First-principles data

Compound; Space group; Method; Result; measured
Rb2NaNbO4; I-42m; PBEsol; "calculated density 3.510 g cm⁻³; average nearest-neighbor distance ⟨dNN⟩ 2.144 Å; a 5.246 Å; c 12.06 Å; average nearest-neighbor distance at the 4-coordinate Na site 2.434 Å"; -
spinel Zr3N4; -; r²SCAN; "calculated density 5.740 g cm⁻³; average nearest-neighbor distance ⟨dNN⟩ 2.136 Å; a 9.138 Å; first-shell ⟨d⟩ at the Zr site 2.187 Å"; Zr3N4 (phase not stated): density 5.9 g/cm³
Hg2SeTe; I-42d; r²SCAN; "calculated density 7.784 g cm⁻³; average nearest-neighbor distance ⟨dNN⟩ 2.728 Å; a 6.378 Å; c 12.75 Å; average nearest-neighbor distance at the 4-coordinate Hg site 2.763 Å"; -
ordered Zn0.5Hg0.5C2N2Se1.5S0.5; P1; r²SCAN; "calculated density 3.461 g cm⁻³; average nearest-neighbor distance ⟨dNN⟩ 1.494 Å; a 4.841 Å; length of lattice vector b 8.291 Å; c 8.309 Å; average nearest-neighbor distance at the 4-coordinate Zn site 1.944 Å"; -